Calculated properties

compound, system, theory, remark, result
H-terminated Si(001)-(2×1) except at the reaction site, "reaction PH2* + H* → PH* + H2(g) (elimination from an adsorbed fragment; the group's H leaves with the other site's H, and its P atom bonds to that site) at neighbouring atoms of two dimers in one row (Si-PH2 and Si-H), 2.36 nm² cell", HSE06-D3(BJ)//r2SCAN+rVV10 with a CCSD(T) cluster correction, not checked against measurements, reaction energy to the separated products 1.69 eV; reaction energy with products still adsorbed 1.62 eV; desorption energy E_des (gaseous product) 0.07 eV
amorphous SiOCN network in which 11% of the atoms are hydrogen (simulation cell Si40O40N18C10H14), "reaction Si-N + HF → Si-F + H-N of one molecule with one Si-N bond, at one 1.72 Å bond picked as typical, with the attacked Si bonded to 2 O and 2 N, and the leaving N to 3 Si at angles of 122° and 127° to the bond", rev-vdW-DF2 on r2SCAN+rVV10 geometries, the same calculation in r2SCAN+rVV10 missed its lab check on reaction energies; the glass is a bond-switching model; the attacked bond doesn't fully break, overall reaction energy from the free gas molecule and guest-free glass to the product (negative if downhill) 0.38 eV
bare Mo(110), "reaction MoCl5 → MoCl4* + Cl* at a full inhibitor layer of imidazole (bound by imidazole → C3H3N2* + ½ H2; 5.9 per nm²), less one molecule per cell,, 1.54 nm² cell", r2SCAN+rVV10, not checked against measurements, energy of the adsorbed products relative to the separated reactants -4.13 eV
the reaction CF3C(O)CC(CF3)O* → CF2C(O)CC(CF3)O* + F* on Ir(211), -, rev-vdW-DF2, not checked against measurements, reaction energy for separately adsorbed reactants and products -0.31 eV
decomposition of chemisorbed or physisorbed AlH3Cl to surface-bound AlH3 and Cl on Al/Co-terminated CoAl(110), -, rev-vdW-DF2, this method puts whole depositions too far uphill, reaction energy for separately adsorbed reactants and products -0.18 eV
"clean Si(001)-(2×1) surface, εxx = εyy = +1.5%", "reaction As (adatom) + Si (top layer) → As (top layer) + Si (adatom) (an adatom's exchange into the top layer), 2.44 nm² cell", HSE06-D3(BJ)//r2SCAN+rVV10, not checked against measurements; a bare dimer is flat rather than buckled in some state; on this stretched face a flat dimer may be lower, reaction energy -0.32 eV
the reaction SiH3F* → SiH2F* + H* on Ni-terminated δ-Ni2Si(100) (axes b < a < c), -, optB88-vdW//rev-vdW-DF2, not checked against measurements, reaction energy for separately adsorbed reactants and products -0.23 eV
amorphous Si3N4 with 4.3 NH2 and 4.3 NH per nm², "reaction Ge2H6 → Ge2H5* + H* (with the H going to the surface's N, opening one of the surface's Si-N bonds), 1.16 nm² cell", optB88-vdW//r2SCAN+rVV10, not checked against measurements; its edge-sharing tetrahedra may be unusually reactive; one patch of a glass that a learned potential made; the slab has a lower form, energy of the adsorbed products relative to the separated reactants -0.22 eV